First-principles data

With r2SCAN meta-GGA, we obtain for CrB-type ScSi(010) (remark: on (010), next to Sc) a H<sub>2</sub> dissociated-state energy with the fragments next to each other (r2SCAN meta-GGA) of -0.21 eV. With r2SCAN meta-GGA, we obtain for triclinic Mn<sub>2</sub>Cr<sub>5</sub>SbO<sub>12</sub>(001) (space group No. 2) (remark: on (001), next to Mn and O) a H<sub>2</sub> dissociated-state energy with the fragments next to each other (r2SCAN meta-GGA) of -0.18 eV. Calculations on the (11-1) surface of K3InO3 (space group C2/m) with r2SCAN meta-GGA (remark: on (11−1), next to K and O) yield a H<sub>2</sub> dissociated-state energy with the fragments next to each other (r2SCAN meta-GGA) of -0.64 eV. With r2SCAN meta-GGA, we obtain for trigonal Mg<sub>6</sub>Ni<sub>3</sub>CdZn<sub>2</sub>Sb<sub>3</sub>Te<sub>6</sub>(0001) (space group No. 156) (remark: on the first side of (0001), next to Cd and Ni) a H<sub>2</sub> dissociated-state energy with the fragments next to each other (r2SCAN meta-GGA) of -0.27 eV. Calculations on monoclinic Zr<sub>5</sub>Pd<sub>5</sub>Cu<sub>2</sub>Au<sub>8</sub>(010) (space group No. 13) with r2SCAN meta-GGA (remark: on (010), next to Cu, Pd and Zr) yield a H<sub>2</sub> dissociated-state energy with the fragments next to each other (r2SCAN meta-GGA) of -0.92 eV. With r2SCAN meta-GGA, we obtain for the (101) surface of RhTi2Se4 (space group C2/m) (remark: on (101), next to Rh) a H<sub>2</sub> dissociated-state energy with the fragments next to each other (r2SCAN meta-GGA) of 0.43 eV. With r2SCAN meta-GGA, we obtain for the (001) surface of Ti6V4Fe3Ir3Bi2 (space group I-4m2) (remark: on (001), next to Ti and V) a H<sub>2</sub> dissociated-state energy with the fragments next to each other (r2SCAN meta-GGA) of 0.60 eV. Calculations on cubic Sc<sub>3</sub>ZrAs<sub>4</sub>(100) (space group No. 221) with r2SCAN meta-GGA (remark: on the ScAs side of (100), next to As and Sc) yield a H<sub>2</sub> dissociated-state energy with the fragments next to each other (r2SCAN meta-GGA) of 1.89 eV.